First-principles data

Crystal; Space group; Case; Method; Remark; Vacuum work function [eV]
RuCuAl2 (1 1 0) surface; P4/mmm; 6.4 Å film; BLYP; -; 4.2
MnP-type PdSi (0 0 1) surface; Pnma; 6.1 Å film; PBEsol; -; 4.6
Ca2Au2Pb (1 0 0) surface; P4/mbm; 3.9 Å film; LDA; -; 3.5
GaScO3; P3m1; two-dimensional structure, 2 layers; r2SCAN+rVV10; doubtful; 4.2
FeNiI4; -; tellurium atom occupying an iodine lattice site (Te_I) (next to 3 Ni) in a sheet, 6.25% Te; PBE; -; 4.8
IrPdSi2 (1 0 0) surface; Pmn21; 7.0 Å film; PBEsol; -; 4.8
AlIn3Se4; -; Hg substituting for In (site 2 of 3) in a sheet, 1 in 9; r2SCAN; doubtful; 5.7
Cu2CdSn (11-20) surface; P-6m2; 8.4 Å film; PBE; -; 4.3